First-principles data

Task: estimate the HSE06 result for gallium vacancy near the heterointerface of pseudomorphic Al0.5Ga0.5N grown on GaN(0001) (3.5 Å into the Al0.5Ga0.5N from interface 2, the N face, (000-1), of GaN against Al0.5Ga0.5N, at a site bonded to 4 N) (remark: one site in one model; this method missed its lab check).
Answer: position of the vertical 0 → -1 level above the top of the valence band of GaN 1.90 eV, reorganization energy in the final charge state, q = 0 → -1 0.66 eV, position of the vertical -1 → 0 level above the top of the valence band of GaN 0.65 eV, reorganization energy in the final charge state, q = -1 → 0 0.58 eV and ΔQ (0/-1) 1.8 amu^½ Å